Computed values

crystal & symmetry & case & theory & remark & result \\
\hline
chalcopyrite BeSiN$_{2}$ & - & T/K = 300 & r2SCAN & - & cubic forces at classical thermal displacements percent of harmonic 11; four phonon percent of heat carrying phonons scattering 2; tunnelling percent of conductivity 0.00 \\
monoclinic Cu$_{2}$SiS$_{3}$ & - & - & r2SCAN & - & elastic constant (C11) 140 GPa; elastic constant (C12) 63.3 GPa; elastic constant (C13) 51.7 GPa; elastic constant (C22) 141 GPa; elastic constant (C23) 52.6 GPa; elastic constant (C33) 168 GPa \\
LaCuSeS & P2$_{1}$/c & - & r2SCAN & - & highest phonon frequency 302 cm-1; highest longitudinal phonon frequency at gamma 302 cm-1; mean phonon frequency 148 cm-1; Debye temperature of the mean phonon frequency 284 K; widest phonon gap 15 cm-1; zero point energy 27.5 meV/atom \\
AgCuAl$_{2}$O$_{4}$ & P$\bar{6}$m2 & - & r²SCAN with spin–orbit coupling & The undoped crystal's own electrons and holes change the coefficient by 10 μV/K or more up to 10¹⁸ per cm³ at 900 K, and the second set's often at heavier doping and lower temperature too. Those values hang on the gap, and on giving electrons and holes the same relaxation time. r2SCAN usually makes a gap too narrow. HSE06 gives these bands a gap of 2.34 eV & undoped Seebeck coefficient with scattering by density of states (900 K) -613 μV/K \\